Computed values

Q: What does r2SCAN+rVV10 give for amorphous In₀.₆₁Mg₀.₂Zn₀.₁₉Ox (remark: a learned potential made the glass; this method failed its lab check; its conductivities tend to be low)?
A: The kAF (T = 100 K) is 0.418 W/mK, the kAF (T = 150 K) is 0.555 W/mK, the kAF (T = 200 K) is 0.652 W/mK, the kAF (T = 250 K) is 0.718 W/mK, the kAF (T = 400 K) is 0.818 W/mK and the kAF (T = 500 K) is 0.847 W/mK.

Q: What does r2SCAN+rVV10 give for amorphous Sb₀.₄₉Te₀.₃₂Ge₀.₁₉ (remark: a learned potential made the glass; this method failed its lab check; its conductivities tend to be low)?
A: The Allen-Feldman thermal conductivity at room temperature is 0.165 W/mK and the Dth at room temperature is 0.131 mm²/s.

Task: estimate the r2SCAN with HSE06's shift result for amorphous Ta₀.₂₁La₀.₁₉Al₀.₀₇Te₀.₅₃Ox (remark: a learned potential made the glass).
Answer: calculated Tauc-plot optical bandgap 3.899 eV and index of refraction (n) for 633 nm light 2.045

Task: estimate the r2SCAN+rVV10 result for amorphous Hf₀.₄₅Zr₀.₃₇Sc₀.₁₈Ox (remark: a learned potential made the glass).
Answer: mean Born effective charge of hafnium 5.05 e, mean Born effective charge of oxygen -2.55 e, mean Born effective charge of scandium 3.87 e and mean Born effective charge of zirconium 5.16 e

Task: estimate the r2SCAN+rVV10 result for amorphous Al₀.₄₇Si₀.₃₅Ba₀.₁₈Ox (remark: a learned potential made the glass).
Answer: mass density 3.24 g/cm3

Task: estimate the r2SCAN+rVV10 result for amorphous silicon lanthanum oxynitride (Si₀.₇₈La₀.₂₂O₁.₀₄₆N₀.₅₆₃) (remark: a learned potential made the glass).
Answer: mean Born effective charge of lanthanum 3.95 e, mean Born effective charge of nitrogen -2.29 e, mean Born effective charge of oxygen -1.98 e and mean Born effective charge of silicon 3.20 e

Task: estimate the r2SCAN+rVV10 result for amorphous Zr₀.₇La₀.₁₆Si₀.₁₄Ox (remark: a learned potential made the glass).
Answer: mass density 5.243 g/cm3, Young's modulus of elasticity 115.693 GPa, average coordination number of the cations 6.193, average bond length d_avg 2.155 Å and formation energy E_f -3.597 eV/atom

Task: estimate the r2SCAN+rVV10 result for amorphous Al76Mg24 oxide (remark: a learned potential made the glass; this method failed its lab check; its conductivities tend to be low).
Answer: kAF (T = 600 K) 1.82 W/mK

Task: estimate the r2SCAN+rVV10 result for amorphous Ti₀.₄Nb₀.₁₁Bi₀.₀₈Te₀.₄₁Ox (remark: a learned potential made the glass).
Answer: minimum thermal conductivity κ_min at room temperature from the Cahill model 0.75 W/mK, κ_min (Cahill-Pohl, high-T limit) 0.80 W/mK, compressional wave velocity 3.99 km/s and transverse speed of sound 2.23 km/s

Q: What does r2SCAN+rVV10 give for amorphous Se₀.₄₇Te₀.₃₉Ge₀.₁₄ (remark: a learned potential made the glass; this method failed its lab check; its conductivities tend to be low)?
A: The Allen-Feldman thermal conductivity at room temperature is 0.130 W/mK and the Dth at room temperature is 0.108 mm²/s.

Task: estimate the r2SCAN+rVV10 result for amorphous HfZrTiOx (Hf:Zr:Ti = 56:39:5) (remark: a learned potential made the glass).
Answer: minimum thermal conductivity κ_min at room temperature from the Cahill model 0.96 W/mK, κ_min (Cahill-Pohl, high-T limit) 1.1 W/mK, compressional wave velocity 5.09 km/s and transverse speed of sound 2.62 km/s

Q: What does DFT (r2SCAN) give for amorphous La₀.₇₆Ti₀.₂₄Ox (remark: a learned potential made the glass)?
A: The εs is 23.268.